DFT results

When Hf2 O6 Rb1 Sc1 (Amm2, orthorhombic) is calculated with PBE, the energy of formation is -3.1 eV per atom.